Calculated properties

* Cs2Ge2S5 (C2/c), neutral S vacancy: r2SCAN+rVV10 ΔM$_{tot}$ per vacancy 0.00 μ_B